Formula	Functional	Remark	Result
P diffusion along the Σ5 (310)[001] symmetric tilt grain boundary in fcc Cu	PBEsol	the same calculation in r2SCAN missed its lab check	activation energy for diffusion along [001] (including any defect formation energy) 0.59 eV
Mo self-diffusion along the Σ19 (116)[1-10] symmetric tilt grain boundary in bcc Mo	RPBE	the same calculation in r2SCAN missed its lab check; may depend on the cell's width	activation energy for diffusion along [33-1] (including any defect formation energy) 2.87 eV; minimum activation energy over directions, referenced to bulk diffusion -2.86 eV
W self-diffusion along the Σ3 (111)[1-10] symmetric tilt grain boundary in bcc W	PBEsol	the same calculation in r2SCAN missed its lab check	activation energy for diffusion along [1-10] (including any defect formation energy) 2.12 eV; activation energy for diffusion along [11-2] (including any defect formation energy) 2.12 eV; minimum activation energy over directions, referenced to bulk diffusion -3.03 eV
Ru self-diffusion along the Σ13 (31-40)[0001] symmetric tilt grain boundary in hcp Ru	PBEsol	the same calculation in r2SCAN missed its lab check	activation energy for diffusion along [0001] (including any defect formation energy) 2.68 eV; activation energy for diffusion along [5-720] (including any defect formation energy) 2.84 eV
boundary diffusion of O in fcc Rh along the Σ11 (113)[1-10] symmetric tilt boundary	r2SCAN	this method missed its lab check	activation energy for diffusion along [1-10] (including any defect formation energy) 0.75 eV; activation energy for diffusion along [33-2] (including any defect formation energy) 1.48 eV; minimum activation energy over directions, referenced to bulk diffusion -0.77 eV; Qgb,min − Q_bulk + E_seg -1.41 eV